Relaxed structures from a DFT study of interstitial O near the interface of amorphous HfO2 on amorphous InGa3Zn2O8

They can include metastable forms and reference structures, such as a clean host or a free molecule. Learned potentials proposed many of the starting structures, and made any amorphous part.

A periodic cell (Ga60Hf80In20O321Zn40, charge -2), relaxed in HSE06:
521
Lattice="11 11 0 -11 11 0 0 0 25.96" pbc="T T T"
O -4.767 8.436 0.017
O 6.226 8.439 0.009
Ga 0.842 4.882 0.161
Ga 0.84 15.858 0.169
O 0.614 1.382 0.418
O 0.615 12.359 0.418
Ga -9.224 9.397 0.572
Ga 1.776 9.412 0.575
O 4.48 5.769 0.722
O -6.803 11.02 0.658
O 4.256 11.01 0.656
O 4.473 16.765 0.73
O 0.452 19.127 0.843
O -0.729 5.903 0.91
O 0.407 8.19 0.875
O -7.594 8.488 0.91
O 3.398 8.484 0.905
O -0.743 16.867 0.919
Zn 4.734 12.909 0.996
In -1.255 2.482 1.121
Zn -6.258 12.879 1.077
In -1.255 13.455 1.131
O -3.233 9.963 1.258
O 7.738 9.982 1.266
O 1.812 5.579 1.619
O 1.803 16.537 1.645
O -3.847 5.906 1.703
Zn -3.694 11.849 1.684
Zn 7.292 11.875 1.681
O -3.834 16.881 1.688
Zn -3.959 8.018 1.794
Zn 7.057 8 1.769
In 9.78 9.832 1.832
In -1.208 9.82 1.864
O -9.988 10.404 1.948
O 1.033 10.415 1.976
Zn -5.316 15.606 2.019
Zn 5.653 15.633 2.034
Ga -6.545 9.821 2.103
Ga 4.472 9.801 2.089
O -4.762 13.665 2.087
O 6.188 13.675 2.104
Ga -9.635 12.328 2.187
Ga 1.387 12.319 2.179
O 3.133 13.043 2.194
O -7.877 13.051 2.236
Ga 0.503 6.825 2.254
Ga 0.498 17.806 2.253
O 0.564 3.089 2.392
O -2.029 7.809 2.393
O 0.566 14.051 2.398
O -2.021 18.79 2.354
O -2.11 3.822 2.498
Ga -2.127 5.713 2.548
In 3.45 6.785 2.469
O -1.706 11.892 2.53
O 9.273 11.92 2.514
Ga -2.123 16.679 2.534
In 3.428 17.784 2.489
O -2.088 14.784 2.551
Zn 2.594 3.889 2.666
Zn 2.591 14.861 2.701
O 5.204 8.105 2.834
O -5.829 8.09 2.859
O -5.214 11.046 2.852
O 5.785 11.077 2.907
O 1.714 7.899 3.139
O 1.699 18.893 3.129
O 4.243 4.902 3.329
O 4.204 15.902 3.353
O -0.423 5.855 3.52
O -7.691 10.181 3.5
O 3.336 10.212 3.487
Zn 7.493 14.062 3.521
O -0.419 16.831 3.533
Zn -3.512 14.008 3.559
Zn 4.07 12.039 3.739
Ga -9.564 9.704 3.766
Ga 1.488 9.703 3.757
Ga 0.146 4.136 3.888
Zn -7.253 12.012 3.899
Ga 0.113 15.096 3.883
O -0.711 20.653 3.93
O -0.711 9.671 3.995
O -9.835 11.808 4.082
O 1.128 11.785 4.111
O -2.809 6.087 4.329
O -2.819 17.07 4.307
Ga -4.337 10.653 4.384
Ga 6.725 10.657 4.413
O 1.885 4.459 4.472
In -2.003 8.019 4.542
In 10.043 11.849 4.526
O 1.853 15.301 4.549
In -1.967 18.993 4.507
In -0.983 11.814 4.588
Ga -5.595 7.848 4.708
Ga 5.439 7.857 4.69
O -3.98 8.891 4.671
O 7.054 8.888 4.662
O 3.529 6.891 4.801
O 3.444 17.846 4.852
O -0.784 3.057 5.045
Ga 3.515 5.017 5.126
O -3.022 11.757 5.121
O -0.779 13.994 5.058
O -4.439 14.607 5.063
O 6.645 14.606 5.077
O 8.032 11.727 5.161
O 3.659 13.125 5.218
Ga 3.455 15.992 5.164
O -7.503 13.139 5.367
Ga -3.747 5.219 5.607
O 1.596 9.289 5.596
Ga -3.771 16.201 5.578
O 1.542 20.251 5.586
O -5.103 6.43 5.726
O 5.925 6.46 5.739
O -5.423 11.246 5.759
O 5.638 11.301 5.762
Ga 2.755 7.992 6.039
In 1.915 12.365 6.008
Zn 5.164 13.864 6.145
Ga 2.687 18.97 6.083
Zn -5.928 13.866 6.175
O -6.488 8.625 6.308
O 4.545 8.666 6.309
In -9.244 12.428 6.295
O -0.218 0.43 6.437
O -1.384 8.081 6.503
O -1.328 18.99 6.468
O -0.119 11.43 6.624
Zn 0.001 9.399 6.718
Zn -0.03 20.435 6.736
Ga -0.577 3.658 6.774
O 4.118 4.566 6.83
Ga -0.482 14.51 6.801
O 4.128 15.497 6.824
Ga -3.871 11.694 6.876
Ga 7.257 11.698 6.929
Ga -6.382 10.307 7.043
Ga 4.678 10.366 6.996
O -0.435 5.453 7.056
O 1.258 3.452 7.173
O -0.403 16.282 7.167
O -2.995 5.199 7.304
O 1.177 13.831 7.273
O -3.013 16.184 7.275
Zn -5.364 7.251 7.411
Zn 5.668 7.273 7.425
O -7.97 11.047 7.382
O 3.029 11.066 7.368
O 6.426 13.245 7.545
O -4.624 13.257 7.526
Ga -1.799 6.668 7.627
O 2.135 7.246 7.58
Ga -1.832 17.627 7.601
Zn 1.355 5.46 7.711
O 2.089 18.324 7.67
O -1.603 2.592 7.846
O -2.563 10.745 7.832
O -1.683 13.523 7.779
O 8.564 10.855 7.986
O 7.447 7.641 8.244
O -4.983 10.522 8.214
O 6.101 10.472 8.163
Ga -1.093 11.802 8.212
Ga -0.843 0.905 8.308
O -3.63 7.642 8.257
Zn 0.95 16.875 8.297
O 1.011 1.157 8.466
In -3.267 3.583 8.692
O 0.487 9.724 8.66
In -3.277 14.577 8.66
Ga 4.223 15.688 8.746
O 0.46 20.632 8.661
Ga 4.242 4.643 8.788
Ga 7.609 9.412 8.848
O -6.451 6.647 8.892
O 4.573 6.659 8.899
Ga -3.5 9.402 8.86
Ga 2.232 10.346 8.88
Ga -8.908 10.569 8.927
Zn 1.744 2.855 8.968
Zn 1.776 13.685 9.018
O -7.217 13.821 9.124
Zn -5.527 12.574 9.16
Zn 5.461 12.633 9.152
O 3.795 13.887 9.16
O -0.785 17.853 9.244
O -0.89 6.936 9.279
Ga 2.806 7.321 9.358
O -7.444 9.222 9.35
Ga 2.871 18.47 9.384
O 2.433 5.366 9.525
O 3.515 9.143 9.451
O -4.957 15.617 9.533
O 6.036 15.633 9.516
O 2.387 16.451 9.596
O 1.936 11.784 9.944
Ga -0.27 8.638 9.982
Ga -0.225 19.642 10.038
In 6.351 6.642 10.146
In -4.658 6.652 10.144
O -1.089 11.985 10.08
O -3.808 13.063 10.095
O -2.05 9.329 10.167
O 8.993 9.281 10.194
O 7.125 13.078 10.155
O 9.895 12.079 10.277
O -4.63 8.917 10.426
O 6.424 8.9 10.393
O -2.144 4.159 10.528
O -2.132 15.152 10.502
O 1.397 7.817 10.567
O -8.755 11.198 10.637
O 4.745 11.588 10.562
O 1.423 18.827 10.632
Ga -1.447 5.877 10.71
Ga 4.809 9.79 10.712
Ga -6.294 9.855 10.707
O -6.065 11.657 10.724
Ga -1.448 16.857 10.713
O 1.226 3.041 10.812
O 1.145 14.145 10.77
Ga -2.705 11.922 11.018
Zn 0.488 11.412 11.124
Ga 8.242 11.932 11.061
O -2.888 6.85 11.216
Zn -10.52 11.395 11.205
In -7.661 12.918 11.178
In 3.33 12.976 11.163
O -2.868 17.854 11.182
Ga 1.891 4.757 11.391
Ga 1.867 15.824 11.374
O 3.604 4 11.631
Zn -3.727 14.472 11.592
Zn 7.283 14.504 11.62
O 0.014 5.264 11.655
Ga -3.1 8.815 11.664
Ga 7.938 8.812 11.679
O 3.538 14.995 11.709
O -0.004 16.314 11.707
O 0.132 9.576 11.838
O -5.866 6.647 11.852
O 5.169 6.652 11.863
O 0.047 20.518 11.915
In -0.695 3.047 11.97
In -0.689 14.114 12.033
O -3.323 10.689 12.227
O 7.589 10.68 12.229
O -6.594 9.294 12.396
O 4.487 9.301 12.407
Ga 4.767 5.036 12.503
Ga 1.165 8.02 12.456
O -2.606 13.076 12.518
Ga 4.739 16.045 12.517
Ga 1.163 19.024 12.517
O 8.352 13.073 12.572
O 2.134 6.339 12.795
O 0.064 12.271 12.835
O 2.124 17.305 12.845
O 0.126 1.297 12.948
O 2.918 11.959 12.915
O -4.765 15.077 13.017
O 6.201 15.07 13.014
O -7.881 12.127 13.111
Zn -5.333 8.036 13.18
Zn 5.72 8.007 13.207
O 1.407 3.806 13.324
O -0.415 7.383 13.342
O 7.612 8.249 13.37
O -3.435 8.272 13.367
Zn -0.589 10.393 13.45
O 1.303 14.697 13.369
O -0.379 18.367 13.449
Zn -0.58 21.387 13.506
Zn 3.447 10.2 13.645
Zn -7.556 10.262 13.643
O -1.21 4.118 13.793
Hf 0.263 5.509 13.822
O -1.276 15.17 13.819
Hf 0.27 16.486 13.881
Hf 1.716 2.066 14.097
O 2.102 8.609 14.056
Hf -3.552 11.792 14.09
Hf 7.44 11.801 14.103
Hf 1.649 12.935 14.1
O 2.121 19.602 14.097
O 4.289 5.248 14.336
O 4.291 16.238 14.362
Zn -2.076 7.488 14.482
Zn -2.039 18.494 14.526
Hf 3.177 6.923 14.687
O -2.054 10.662 14.725
O 8.925 10.674 14.738
Hf 3.181 17.908 14.72
O -5.201 13.014 14.757
O 5.77 12.995 14.759
O -6.074 7.922 14.976
O 4.929 7.921 14.973
O -10.553 10.608 15.146
O 0.514 10.708 15.059
Hf -5.337 14.989 15.073
Hf 5.676 14.98 15.068
O 1.655 5.695 15.335
O -4.877 10.597 15.274
O 6.119 10.584 15.286
O -2.46 13.11 15.342
O 8.546 13.119 15.355
O 1.67 16.657 15.382
O 3.264 10.598 15.524
O 3.125 13.473 15.499
O -3.713 5.016 15.585
O -0.934 5.932 15.567
O -7.732 10.614 15.554
O -7.826 13.577 15.554
O -3.722 16.018 15.618
O -0.922 16.915 15.632
O 0.604 2.036 15.802
Hf -1.894 4.091 15.767
O 0.527 13.089 15.786
Hf -1.904 15.086 15.799
O -3.027 7.881 16.133
Hf -1.013 11.817 16.1
Hf 9.998 11.815 16.107
Hf 4.632 11.932 16.136
Hf -6.371 11.973 16.117
Hf -9.399 9.401 16.182
Hf 1.571 9.423 16.166
O -3.015 18.887 16.152
Hf -4.824 8.833 16.419
Hf 6.179 8.83 16.429
O 2.725 7.667 16.596
O 2.736 18.635 16.628
O -0.003 8.065 16.712
O 0.005 19.065 16.767
O -0.045 4.059 16.997
Hf 0.654 6.148 17.039
O -0.047 15.053 17.04
O -5.593 14.944 17.084
O 5.407 14.948 17.072
Hf 0.661 17.147 17.081
Hf 1.875 2.952 17.185
Hf 1.864 13.957 17.157
O -0.879 10.349 17.497
O 10.052 10.364 17.537
O -5.495 7.159 17.56
O 5.499 7.166 17.57
O -5.042 12.186 17.626
O 5.979 12.194 17.627
O -2.544 4.263 17.702
Hf -1.863 8.466 17.731
O -2.555 15.243 17.733
Hf -4.16 5.581 17.817
Hf -4.162 16.574 17.829
Hf -1.863 19.463 17.765
O -1.424 1.822 17.882
O 7.464 9.633 17.935
O -6.045 9.679 17.924
O -3.506 9.665 17.896
O 4.922 9.71 17.876
O -8.833 10.042 17.934
O 2.152 10.063 17.907
O -7.494 12.819 17.904
O -1.445 12.793 17.886
O 3.519 12.833 17.886
O 2.156 4.821 17.995
O 2.165 15.798 18.018
Hf 3.689 8.067 18.43
Hf -7.304 8.052 18.455
O 1.074 1.754 18.612
O 1.086 12.763 18.578
O -2.76 6.824 18.676
O -2.761 17.805 18.695
Hf -5.72 13.802 18.83
Hf 5.286 13.808 18.821
Hf -0.935 3.636 18.882
O -0.248 5.743 18.886
Hf -0.931 14.609 18.902
O -0.244 16.721 18.919
O 1.672 7.512 19.001
O 1.673 18.489 19.026
Hf -4.599 10.899 19.207
Hf 6.421 10.917 19.218
Hf -0.926 11.381 19.254
Hf 10.092 11.419 19.262
Hf -8.322 11.462 19.338
Hf 2.686 11.474 19.319
O -0.868 8.418 19.541
O -4.891 15.711 19.47
O 6.113 15.716 19.454
O 3.835 6.408 19.648
O -0.869 19.386 19.569
O 3.846 17.397 19.657
O -4.086 13.069 19.82
O 6.926 13.074 19.814
Hf 1.778 5.621 19.905
Hf 1.781 16.596 19.926
O -6.369 11.916 19.999
O 4.64 11.921 19.988
O -7.709 9.392 20.11
O 3.294 9.405 20.087
O -2.647 10.779 20.101
O 8.372 10.794 20.112
O -10.219 10.749 20.188
O 0.784 10.764 20.182
O 0.736 3.896 20.314
O -2.127 4.513 20.266
O 0.738 14.873 20.334
O -2.117 15.486 20.297
Hf -1.548 6.495 20.437
O -1.101 13.037 20.447
O -6.821 14.426 20.443
O 4.187 14.426 20.439
O -1.124 2.079 20.458
Hf 0.963 8.754 20.504
Hf -1.546 17.474 20.457
Hf 0.956 19.741 20.522
O -4.868 9.734 20.923
O 6.144 9.736 20.916
O 2.38 12.567 21.138
Hf 4.72 5.316 21.188
O -8.637 12.576 21.151
Hf 4.729 16.31 21.191
O 0.4 6.78 21.26
O -2.953 7.676 21.319
Hf -3.439 14.279 21.286
Hf 7.592 14.275 21.277
O 0.399 17.759 21.284
O -2.94 18.675 21.333
Hf 0.568 2.292 21.525
Hf 0.578 13.254 21.523
O 2.649 5.594 21.734
O 2.658 16.59 21.748
Hf -2.917 9.622 21.793
Hf 8.106 9.623 21.798
Hf -6.628 9.048 21.886
Hf 4.381 9.053 21.868
O -0.75 9.454 21.921
O -0.733 20.458 21.938
O -4.376 4.914 21.995
O -5.729 7.176 22.007
O 5.269 7.181 21.999
Hf -6.803 13.004 22.016
Hf 4.213 13.004 22.01
O -4.389 15.921 22.004
O 2.282 8.435 22.123
O 2.275 19.428 22.145
O -1.884 5.728 22.488
O -6.756 10.968 22.542
O 4.259 10.969 22.534
O -4.797 13.162 22.529
O 6.221 13.161 22.512
O -1.894 16.721 22.52
O -2.308 2.809 22.916
O -2.319 13.793 22.905
O -6.785 14.974 22.907
O 4.229 14.971 22.905
Hf -3.79 6.689 22.951
Hf -3.792 17.696 22.958
O 0.481 3.472 23.122
Hf 1.628 6.771 23.063
O 0.485 14.44 23.124
Hf 1.62 17.761 23.076
O 0.403 0.951 23.241
O 0.416 11.93 23.24
O -3.887 8.734 23.447
O 7.105 8.749 23.439
O 8.663 10.743 23.476
O -2.358 10.753 23.457
Hf -0.36 10.149 23.719
Hf -0.332 21.15 23.74
Hf -1.334 4.358 23.828
Hf -1.324 15.318 23.82
O 0.372 8.229 23.976
O -6.773 8.932 24.03
O 4.228 8.93 24.015
O -7.857 12.716 24.019
O 3.159 12.71 24.015
O 0.348 19.208 23.973
O 3.081 6.365 24.4
Hf -3.932 13.239 24.431
Hf 7.086 13.247 24.416
O 3.083 17.364 24.411
O 0.286 5.807 24.477
O -5.232 5.995 24.477
O 5.763 5.992 24.471
O 0.28 16.787 24.489
Hf -7.1 10.872 24.574
Hf 3.922 10.867 24.566
Hf 1.251 2.181 24.684
O -2.574 6.733 24.737
O -4.929 11.331 24.734
O 6.089 11.335 24.718
Hf 1.263 13.158 24.688
Hf 4.123 4.495 24.788
Hf 4.121 15.504 24.781
O -2.604 17.779 24.756
O -3.004 4.02 24.971
O -9.121 10.328 24.96
O 1.914 10.35 24.98
O -2.995 15.009 24.971
Hf -3.514 9.937 25.113
Hf 7.49 9.937 25.111
Hf -0.816 7.387 25.371
Hf -6.406 7.476 25.383
Hf 4.593 7.473 25.368
O -1.414 9.43 25.432
O -5.609 14.024 25.419
O 5.398 14.029 25.4
Hf -0.821 18.37 25.381
O -0.35 3.524 25.519
O 2.305 3.837 25.467
O -0.348 14.496 25.524
O 2.308 14.825 25.46
O -1.395 20.441 25.473
Zn -3.774 5.557 25.802
Zn -3.77 16.55 25.785
O -2.778 12.382 25.897
O 8.219 12.401 25.901
